Computed values

MACE-MPA-0 (machine-learned potential) run on CuPt-ordered InGaP2 in R3m finished: lowest optical-branch frequency at the BZ center (negative for an imaginary mode) = 67.77 cm⁻¹
SevenNet-l3i5 (machine-learned potential) run on L12 Co₃Pt, pressurized to 5 GPa finished: lowest optical-branch frequency at the BZ center (negative for an imaginary mode) = -36.40 cm⁻¹
PET-OMAD-S (machine-learned potential) run on NiCuAl₂ in No. 123, (001) biaxial strain, ε = +4.5% finished: lowest optical-branch frequency at the BZ center (negative for an imaginary mode) = 144.4 cm⁻¹
r²SCAN run on niobium iron antimonide in No. 216 finished: lowest optical-branch frequency at the BZ center (negative for an imaginary mode) = 209.0 cm⁻¹
MACE-MPA-0 (machine-learned potential) run on MgSc2C2 in P-6m2, -0.5% biaxial strain in the (0001) plane finished: lowest optical-branch frequency at the BZ center (negative for an imaginary mode) = 21.45 cm⁻¹
SevenNet-0 (machine-learned potential) run on tungsten trioxide in No. 221, (110) biaxial strain, ε = -0.75% finished: lowest optical-branch frequency at the BZ center (negative for an imaginary mode) = -84.73 cm⁻¹
Stillinger-Weber (force field) run on tungsten disulfide, isolated sheet, in-plane uniaxial ε = +0.8%, ⊥ shortest lattice translation finished: lowest optical-branch frequency at the BZ center (negative for an imaginary mode) = 276.4 cm⁻¹
PBEsol+D3(BJ) run on LiAg₃ in No. 221 finished: lowest optical-branch frequency at the BZ center (negative for an imaginary mode) = 124.3 cm⁻¹
CHGNet 0.3.0 (machine-learned potential) run on hexagonal close-packed magnesium finished: lowest optical-branch frequency at the BZ center (negative for an imaginary mode) = 85.71 cm⁻¹
MACE-MPA-0 (machine-learned potential) run on YAlBN₃ in No. 156 finished: lowest optical-branch frequency at the BZ center (negative for an imaginary mode) = -253.7 cm⁻¹
rSCAN run on lithium zinc phosphide in No. 216 finished: lowest optical-branch frequency at the BZ center (negative for an imaginary mode) = 233.6 cm⁻¹
GFN1-xTB (tight binding) run on ordered W₀.₅Mo₀.₅Se₂ in No. 187 (remark: doubtful: it relaxed to a cell whose proportions differ from the given one's by over 8%) finished: lowest optical-branch frequency at the BZ center (negative for an imaginary mode) = 20.28 cm⁻¹